## zinc telluride (ZnTe), (110) surface, film thickness 10.9 Å
PET-MAD-S 1.6 (machine-learned potential) results
surface energy: 0.4 J/m²
measured: surface energy 0.56 J/m² ((110) face, fracture energy, fracture experiments)